At the HSE level, NaInGeO4 in I-4 shows a calculated smallest valence-to-conduction band gap at the same k-point of 4.280 eV.